With RPBE ΔSCF on r2SCAN+rVV10 geometries, we obtain for a surface W atom (bonded to H, O and 10 W; 1.1 Å below the adsorbate-free surface's top heavy atom) beside the adsorbed product of the step N2H4 → NHNH2* + H* (N2H4 dissociates at a bond to H) on W(110) with half a monolayer of O adsorbed at three-fold hollows in a (2×1) pattern (adsorption density 0.88 nm⁻²) (remark: its lab check passed, but had no case like this; the product may have lower forms) a W 4f7/2 core-level binding energy (CLBE, Fermi-level reference, aligned to one measured peak) of 31.56 eV and a W 4f7/2 binding energy shift relative to the substrate peak of 0.17 eV.